## ZrNiSi2 (Cmcm, #63)
DFT-r2SCAN results
elastic constant C44: 73.9 GPa
elastic constant C55: 104 GPa
elastic constant C66: 91.5 GPa

## Li4GeSe4 (Cmcm, #63)
DFT-HSE06 results
calculated band gap Eg: 2.33 eV

## C3H2N2O3 (P21/c)
r²SCAN+rVV10 results
K0: 21 GPa

## C8H14Cl2N10 (P-1, #2)
r²SCAN+rVV10 results
average net Bader charge per C atom: 0.68 e
average net Bader charge per H atom: 0.38 e
average net Bader charge per N atom: -0.93 e
average net Bader charge per Cl atom: -0.78 e